* amorphous SiO₂ (4.1 F nm⁻²), ligand transfer F* + AlH(CH3)2 → H* + AlF(CH3)2, which hands H to a top Si atom (originally bonded to 3 O and 1 F), simulation cell with a 1.45 nm² cross-section parallel to the surface: ωB97M-V//r2SCAN+rVV10 with a CCSD(T) cluster correction (remark: r2SCAN+rVV10 missed its lab check on barriers; a higher saddle may lie on the way; one patch of a glass that a learned potential made; the surface is metastable, as it has a lower form) Ea from the adsorbed state 0.53 eV, transition-state energy relative to the separated reactants -0.16 eV, activation energy of the reverse reaction, measured from the adsorbed products 0.56 eV, overall activation energy with desorption included, taken as the largest climb from any state to a later one 0.53 eV